Computed values

Crystal & Space group & System & Theory & Remark & Result \\
\hline
L1₂-ordered Pt$_3$Ag & - & - & N12-SX & - & avg. Fermi velocity v$_F$ 6.931 10⁵ m/s \\
TaMo & Fd$\bar{3}$m & - & r2SCAN+SOC & doubtful & avg. Fermi velocity v$_F$ 6.574 10⁵ m/s \\
B11 TiAg & - & +1.6% [110] uniaxial strain & rev-vdW-DF2 & doubtful & avg. Fermi velocity v$_F$ 3.445 10⁵ m/s \\
CoAg$_2$Cu & P4/mmm & same cell size and shape as CoPt$_2$Cu & r²SCAN & doubtful & avg. Fermi velocity v$_F$ 5.193 10⁵ m/s \\
TaN & P6$_3$mc & - & LDA & doubtful & avg. Fermi velocity v$_F$ 2.873 10⁵ m/s \\
NiZn$_3$ & I4/mmm & same cell size and shape as NiAu$_3$ & PBEsol & - & avg. Fermi velocity v$_F$ 7.540 10⁵ m/s; largest atomic spin magnetic moment 0.000 Bohr magnetons \\
Heusler FeCo$_2$Ge & - & biaxially strained by -1% in the (110) plane & SOGGA & - & avg. Fermi velocity v$_F$ 2.063 10⁵ m/s; spin polarization around the Fermi energy -68.99 %; largest atomic spin magnetic moment 2.734 Bohr magnetons; E$_{strain}$ 2.988 meV atom⁻¹; average in-plane normal stress (+ tensile, − compressive) -3.993 GPa \\
ZnIr$_2$Ge & Fm$\bar{3}$m & - & TM & doubtful & avg. Fermi velocity v$_F$ 3.583 10⁵ m/s \\
VZrInAl & P4mm & - & PBEsol & doubtful & avg. Fermi velocity v$_F$ 3.004 10⁵ m/s \\
Ba$_2$IrAu & R3m & biaxially strained by -2.4% in the (0001) plane & mTASK & - & avg. Fermi velocity v$_F$ 2.577 10⁵ m/s \\
BS & P63mc & - & r²SCAN & doubtful & avg. Fermi velocity v$_F$ 7.400 10⁵ m/s \\
BaIr & Cmcm & - & BLYP & doubtful & avg. Fermi velocity v$_F$ 3.968 10⁵ m/s \\
Cu3Li & Pm-3m & - & r2SCAN-L & doubtful & avg. Fermi velocity v$_F$ 7.772 10⁵ m/s \\
YPt$_3$ & Pm$\bar{3}$m & same cell size and shape as YSn$_3$ & LDA (VWN) & doubtful & avg. Fermi velocity v$_F$ 2.837 10⁵ m/s \\
CdCrRh$_2$ & P4/mmm & - & HSE06 & - & avg. Fermi velocity v$_F$ 5.559 10⁵ m/s; Poisson's ratio from the Hill-averaged bulk and shear moduli 0.297; longitudinal wave speed c$_L$ in a polycrystal 5.483 km/s; transverse acoustic velocity v$_T$ in polycrystalline form 2.947 km/s; Θ$_D$ (elastic) 404.2 K \\
Ti$_3$Sn & Pm$\bar{3}$m & +3.38% [110]/[001] shear strain & HSE06 & doubtful & avg. Fermi velocity v$_F$ 2.239 10⁵ m/s \\
HfSc$_2$Cu & P4/mmm & - & PBEsol & doubtful & avg. Fermi velocity v$_F$ 2.740 10⁵ m/s \\
La$_2$AgHg & Fm$\bar{3}$m & - & WC & - & avg. Fermi velocity v$_F$ 3.615 10⁵ m/s \\
LaBi & P4/mmm & at 3 GPa & LDA & doubtful & avg. Fermi velocity v$_F$ 3.606 10⁵ m/s \\
RuGe & P63/mmc & started as NiAs type & MN15-L & doubtful & avg. Fermi velocity v$_F$ 2.134 10⁵ m/s \\
GaMnRh$_2$ & P4/mmm & - & MVS & doubtful & avg. Fermi velocity v$_F$ 3.807 10⁵ m/s \\
RuPd$_3$ & Pm$\bar{3}$m & - & LDA & doubtful & avg. Fermi velocity v$_F$ 3.231 10⁵ m/s \\
L12 TiPt$_3$ & - & +1% [001] uniaxial strain & TPSS & - & avg. Fermi velocity v$_F$ 2.400 10⁵ m/s; E$_{strain}$ 0.919 meV atom⁻¹; σ$_{uniaxial}$ (tensile > 0) 2.244 GPa \\
Cu$_3$Ag & I4/mmm & same cell size and shape as Cu$_3$In & PBEsol+SOC & doubtful & avg. Fermi velocity v$_F$ 10.71 10⁵ m/s \\
HfPo & P6$_3$/mmc & - & rev-vdW-DF2 & - & avg. Fermi velocity v$_F$ 2.193 10⁵ m/s \\
AuSnSb & F-43m & - & LDA & - & avg. Fermi velocity v$_F$ 6.992 10⁵ m/s \\
Hf2GaC & R3m & at 4 GPa & r2SCAN+SOC & - & avg. Fermi velocity v$_F$ 6.328 10⁵ m/s \\
Sc$_2$OsNi & P4/mmm & - & BEEF-vdW & - & avg. Fermi velocity v$_F$ 4.602 10⁵ m/s \\
Hf$_2$NiRh & P4/mmm & - & r²SCAN & doubtful & avg. Fermi velocity v$_F$ 4.446 10⁵ m/s \\
Bi$_2$PS & R$\bar{3}$m & same cell size and shape as Bi$_2$AsS & PBEsol & - & avg. Fermi velocity v$_F$ 8.261 10⁵ m/s \\
TiWB$_2$ & Amm2 & - & PBEsol & doubtful & avg. Fermi velocity v$_F$ 4.659 10⁵ m/s \\
In2Sn & Fm-3m & on the lattice of In2Ge & r²SCAN & - & avg. Fermi velocity v$_F$ 9.665 10⁵ m/s \\